## zinc-blende AlAs, uniaxial strain ε = +1% along [111]
PET-OMat-S (machine-learned potential) results
elastic strain energy: 0.920 meV/atom
σ (uniaxial, tension positive): 1.238 GPa

## hexagonal close-packed Os, biaxially strained by +0.8% in the (0001) plane
SevenNet-0 (machine-learned potential) results
elastic strain energy: 2.185 meV/atom
average in-plane stress (tensile positive): 3.198 GPa

## delta-Al<sub>3</sub>Ni<sub>2</sub>, uniaxial strain ε = +2% along [0001]
PW91 results
remark: doubtful
elastic strain energy: 4.482 meV/atom

## wurtzite SiC, biaxially strained by -0.8% in the (0001) plane
PBE+D3(BJ) results
elastic strain energy: 2.501 meV/atom
average in-plane stress (tensile positive): -4.859 GPa

## GaAl<sub>2</sub>N<sub>3</sub> [P3m1], biaxially strained by -3% in the (0001) plane
PBE results
elastic strain energy: 30.88 meV/atom
average in-plane stress (tensile positive): -15.36 GPa

## B<sub>2</sub>NAs [P-4m2], uniaxial strain ε = +1.5% along [110]
revPBE results
elastic strain energy: 2.218 meV/atom
σ (uniaxial, tension positive): 4.948 GPa

## α-LiAlO<sub>2</sub>, strained +2.25% in shear between [0001] and [1-100]
PET-MAD-S 1.6 (machine-learned potential) results
elastic strain energy: 0.933 meV/atom
shear stress: 1.716 GPa

## rock-salt HfN [Fm-3m], -1.2% biaxial strain in the (110) plane
PET-MAD-S 1.6 (machine-learned potential) results
elastic strain energy: 4.533 meV/atom
average in-plane stress (tensile positive): -5.333 GPa

## tetragonal GeO<sub>2</sub>, biaxially strained by -3.6% in the (001) plane
CHGNet 0.3.0 (machine-learned potential) results
elastic strain energy: 25.75 meV/atom
average in-plane stress (tensile positive): -11.61 GPa

## FeAs2 [Pnnm], +1.5% uniaxial strain along [100]
PBEsol results
elastic strain energy: 2.838 meV/atom
σ (uniaxial, tension positive): 4.170 GPa

## zinc-blende GaP, biaxially strained by -1% in the (111) plane
MACE-MPA-0 (machine-learned potential) results
elastic strain energy: 2.159 meV/atom
average in-plane stress (tensile positive): -1.662 GPa

## hexagonal diamond Si [P63/mmc], +2.4% uniaxial strain along [11-20], other dimensions held
PBE results
elastic strain energy: 6.384 meV/atom
σ (uniaxial, tension positive): 4.091 GPa

## matlockite-type CaFCl, biaxially strained by -3% in the (001) plane
PBEsol results
elastic strain energy: 8.412 meV/atom
average in-plane stress (tensile positive): -2.584 GPa

## GaAlAs<sub>2</sub> [P3m1], +3.6% strain along the [0001] axis, no transverse cell relaxation
GFN1-xTB (tight binding) results
elastic strain energy: 10.54 meV/atom
σ (uniaxial, tension positive): 3.928 GPa

## cubic ZnSe, uniaxial strain ε = -2% along [111]
MACE-MPA-0 (machine-learned potential) results
elastic strain energy: 2.766 meV/atom
σ (uniaxial, tension positive): -1.854 GPa

## ScInN<sub>2</sub> [R-3m], strained +5.4% in shear between [0001] and [1-100]
r2SCAN results
elastic strain energy: 10.03 meV/atom
shear stress: 4.929 GPa

## ZnO [F-43m], uniaxial strain ε = -1.5% along [111]
PBEsol+D3(BJ) results
elastic strain energy: 0.945 meV/atom
σ (uniaxial, tension positive): -2.093 GPa

## hexagonal GaN, -3% biaxial (0001) strain at constant perpendicular cell length
GFN1-xTB (tight binding) results
elastic strain energy: 18.72 meV/atom
average in-plane stress (tensile positive): -8.247 GPa

## Nb [Im-3m], +1.5% biaxial (001) strain at constant perpendicular cell length
PBEsol results
remark: doubtful
elastic strain energy: 9.730 meV/atom

## AlBP<sub>2</sub> [P-4m2], +2% strain along the [100] axis, no transverse cell relaxation
PBE+D3 results
elastic strain energy: 4.132 meV/atom
σ (uniaxial, tension positive): 4.173 GPa

## GaBPSb [P3m1], -4.5% uniaxial strain along [0001], other dimensions held
MACE-MPA-0 (machine-learned potential) results
elastic strain energy: 19.32 meV/atom
σ (uniaxial, tension positive): -7.118 GPa

## body-centered cubic Rb, biaxially strained by +0.8% in the (001) plane
r2SCAN results
remark: doubtful: the k-mesh, or the interpolation on it, may be too coarse
elastic strain energy: -0.058 meV/atom
average in-plane stress (tensile positive): 0.000 GPa

## Al<sub>2</sub>PSb [P-4m2], uniaxial strain ε = +1% along [100]
PBE+D3(BJ) results
elastic strain energy: 0.739 meV/atom
σ (uniaxial, tension positive): 0.975 GPa

## delafossite CuGaO<sub>2</sub> [R-3m], biaxially strained by +2.4% in the (0001) plane
PBEsol results
elastic strain energy: 9.991 meV/atom
average in-plane stress (tensile positive): 6.152 GPa

## B3 AlSb, uniaxial strain ε = -1.5% along [110]
MACE-MPA-0 (machine-learned potential) results
elastic strain energy: 1.459 meV/atom
σ (uniaxial, tension positive): -1.043 GPa

## wurtzite BP [P63mc], +3% uniaxial strain along [0001], other dimensions held
RPBE results
elastic strain energy: 13.53 meV/atom
σ (uniaxial, tension positive): 11.80 GPa

## cubic BAs [F-43m], +2.25% biaxial strain in the (001) plane, other dimensions held
PBE results
elastic strain energy: 13.61 meV/atom
average in-plane stress (tensile positive): 6.600 GPa

## ScAl2N3 [P3m1], +3% uniaxial strain along [0001], other dimensions held
MACE-MPA-0 (machine-learned potential) results
elastic strain energy: 9.112 meV/atom
σ (uniaxial, tension positive): 8.035 GPa

## SnGeSSe [R3m], biaxially strained by -1.5% in the (0001) plane
optB88-vdW results
elastic strain energy: 2.874 meV/atom
average in-plane stress (tensile positive): -1.220 GPa

## GaBP<sub>2</sub> [P-4m2], -1.5% biaxial (001) strain at constant perpendicular cell length
PBEsol results
elastic strain energy: 6.699 meV/atom
average in-plane stress (tensile positive): -4.389 GPa

## MgZnO<sub>2</sub> [P3m1], biaxially strained by -0.75% in the (0001) plane
rigid-ion Morse (force field) results
elastic strain energy: 0.651 meV/atom
average in-plane stress (tensile positive): -1.211 GPa

## rhombohedral Sb [R-3m], biaxially strained by +2% in the (10-10) plane
PBEsol results
elastic strain energy: 5.116 meV/atom
average in-plane stress (tensile positive): 1.332 GPa